Computed values

aqueous-phase Si–O bond scission in the SiO$_2$ cluster model SiF$_3$-OSiH$_3$ by HO$_2$⁻ without O–O cleavage in the anion, 3 additional explicit water molecules, 1 M etchant, associative mechanism by ωB97M-V/SMD//B3LYP-D4 (remark: this method missed its lab check) -> electronic energy of the fourth transition state relative to the separated reactants (3 H transfers) -83.7 kJ/mol, electronic energy ΔE of the fourth reaction intermediate (adduct) referenced to infinitely separated reactants -102.6 kJ mol⁻¹, electronic energy ΔE of transition state 5 (Si–O scission) with respect to the free reactants -96.3 kJ mol⁻¹, ΔE$_{elec}$ of the product complex vs. separated reactants -117.2 kJ mol⁻¹
H$_3$PO$_4$-mediated aqueous Si–N bond hydrolysis in the Si(OSiH$_3$)(NH$_2$)$_2$-NHSiH$_3$ cluster model of SiO_xN_y, 3 additional explicit water molecules, 1 M etchant, associative mechanism by ωB97M-V/SMD//B3LYP-D4 (remark: this method missed its lab check) -> ΔE$_{elec}$(separated reactants → TS4, H transfer) -130.5 kJ mol⁻¹, electronic energy ΔE of the fourth reaction intermediate (adduct) referenced to infinitely separated reactants -140.8 kJ mol⁻¹, electronic energy ΔE of transition state 5 (Si–O scission) with respect to the free reactants -110.8 kJ mol⁻¹, electronic energy of the fifth intermediate (adduct) relative to the separated reactants -131.9 kJ mol⁻¹, electronic energy of the sixth transition state relative to the separated reactants (2 H transfers) -84.0 kJ/mol, electronic energy of the sixth intermediate relative to the separated reactants (adduct) -99.2 kJ/mol
the aqueous cleavage of the Si-O bond of Si(OH)F2-OSiH3 (a cluster model of SiO2) by F⁻, 3 further explicit waters, etchant at 1 mol/L, associative path by ωB97M-V/SMD//B3LYP-D4 (remark: this method missed its lab check) -> electronic energy of TS4 (Si–O bond cleavage) relative to the separated reactants -49.0 kJ mol⁻¹, ΔE$_{elec}$ of the product complex vs. separated reactants -82.2 kJ mol⁻¹
oxidation of the Si–H bond in Si(OH)F$_2$-H by peracetic acid in aqueous solution, 3 extra explicit H2O, [etchant] = 1 M, multistep oxidation pathway by ωB97M-V/SMD//B3LYP-D4 (remark: this method missed its lab check; probably too high, as this functional overestimates saddles with a long O-O bond) -> electronic energy of the fourth transition state relative to the separated reactants (H-O forms, Si-H breaks and O-O breaks) 31.6 kJ/mol